Simulation summary

electron-induced loss of a singly charged chlorine cation from gas-phase ReO₃Cl leaving neutral ReO₃ and 2 free electrons
functional: B2GP-PLYP-D3(BJ)//ωB97X-D3(BJ)
remark: not checked against measurements
0 K thermochemical threshold energy: 17.25 eV

electron-induced loss of a singly charged chlorine cation from gas-phase SeHCl leaving neutral SeH and 2 free electrons
functional: r²SCAN-D4//ωB97X-D3(BJ)
remark: not checked against measurements
0 K thermochemical threshold energy: 15.56 eV

gas-phase dissociative electron attachment e⁻ + SiMe2(NHMe) → SiMe(NHMe) + CH3⁻
functional: B2GP-PLYP-D3(BJ)//ωB97X-D3(BJ)
remark: not checked against measurements
0 K thermochemical threshold energy: 2.03 eV

the gas-phase dissociative electron attachment e⁻ + BMe(NH2)2 → B(NH2)2 + CH3⁻
functional: PBE0-D3(BJ)//ωB97X-D3(BJ)
remark: not checked against measurements
0 K thermochemical threshold energy: 4.41 eV